DFT results

r2SCAN+U run on (210)-oriented GeNiO6Te surface [P42nm] (remark: may be polar) finished: surface energy = 1.44 J/m2
r²SCAN run on (11-1)-oriented TiW4 surface [C2/m] finished: surface energy = 3.57 J/m2
r²SCAN run on (10-10)-oriented GeN3Ti4 surface [P63/mmc] finished: surface energy = 1.76 J/m2
r²SCAN run on (0001)-oriented Mg3MoO6 surface [R3] finished: surface energy = 0.97 J/m2
r²SCAN run on (10-10)-oriented wurtzite zinc monoxide surface finished: surface energy = 1.11 J/m2
r2SCAN+rVV10 run on Cd2GeSiAs4 [I-4], (103) surface (remark: may be polar) finished: surface energy = 0.83 J/m2
r²SCAN run on strontium zincate (SrZnO2) [Pnma], (102) surface finished: surface energy = 1.17 J/m2
r²SCAN run on (13-3)-oriented Mg3SSe2 surface [Cc] finished: surface energy = 0.58 J/m2
r²SCAN run on potassium hexafluoroniobate(V) (KNbF6) [P42/mcm], (112) surface finished: surface energy = 0.16 J/m2
r²SCAN run on (001)-oriented scheelite calcium wolframate surface finished: surface energy = 0.58 J/m2
r²SCAN run on (110)-oriented Fe13Ge3 surface [Pm-3m] finished: surface energy = 1.95 J/m2
r²SCAN run on (10-10)-oriented BaHg6Na surface [P-6m2] finished: surface energy = 0.32 J/m2
r²SCAN run on (103)-oriented As2NiU surface [P4/nmm] finished: surface energy = 1.17 J/m2
r²SCAN run on (01-15)-oriented CN3Y8 surface [R-3m] finished: surface energy = 1.11 J/m2
r²SCAN run on (100)-oriented AlCo6Ge surface [P4/mmm] finished: surface energy = 1.96 J/m2
r²SCAN run on (210)-oriented La2O4Zn surface [Pnma] finished: surface energy = 0.67 J/m2
r²SCAN run on (112)-oriented B3FeMo4 surface [I4/mcm] finished: surface energy = 3.25 J/m2
r²SCAN run on (111)-oriented Hf3O8Sn surface [P2] finished: surface energy = 1.46 J/m2
r²SCAN run on Ti6Ge2C [P-3m1], (10-11) surface finished: surface energy = 1.84 J/m2
r²SCAN run on Ta2VO6 [P42/mnm], (100) surface finished: surface energy = 1.42 J/m2
r²SCAN run on (102)-oriented F4LaTl surface [P4/mmm] finished: surface energy = 0.29 J/m2
r²SCAN run on (331)-oriented pyrochlore bismuth tin oxide surface (remark: may be polar) finished: surface energy = 1.07 J/m2
r²SCAN run on (331)-oriented full-Heusler Fe2SiTi surface, spin polarisation off finished: surface energy = 3.34 J/m2
r²SCAN run on (001)-oriented CuGe3La3 surface [Imm2] finished: surface energy = 0.62 J/m2